| crystal | functional | interatomic distance from antimony to the bromine atom of the leaving ligand in the reactant [angstrom] | total Wiberg-Mayer bond order to the dissociating ligand | reciprocal of the compliance constant of the bond that breaks [N/m] | Bader charge of the leaving ligand in the reactant [e] | De to unrelaxed fragments [kJ/mol] |
|---|---|---|---|---|---|---|
| gas-phase reaction SbH2Br → SbH2 + Br | PBE0-D3(BJ) | 2.512 | 0.90 | 181 | -0.49 | 287 |